First-principles data

At the ωB97X-D3(BJ) level, gaseous Ta(SiH3)Cl4 (name: tetrachloro(silyl)tantalum) shows a largest Cl–Ta–Si bond angle of 117 degrees.